Within hybrid DFT (HSE06), an O vacancy near the interface of amorphous Al2O3 on β-Ga2O3(-201) (1.1 Å into the β-Ga2O3 from interface 1, at a site bonded to 3 Ga) (remark: one site in one model; a metastable level; not converged with the cell's size; this method missed its lab check) is found to have a transition level above valence band of β-Ga2O3 (+2/+1) of 2.77 eV, a transition level below conduction band of β-Ga2O3 (+2/+1) of 1.42 eV, a transition level above valence band of amorphous Al2O3 (+2/+1) of 2.09 eV and a transition level below conduction band of amorphous Al2O3 (+2/+1) of 3.35 eV.
Within DFT (r2SCAN), V_O with NH added near the interface between amorphous SiO2 and β-Ga2O3(-201) (1.0 Å into the β-Ga2O3 from interface 1) (remark: one site in one model; the passivant doesn't stay bonded at the defect; the same calculation in HSE06 missed its lab check) is found to have a transition level above valence band of β-Ga2O3 (+1/0) of 0.57 eV.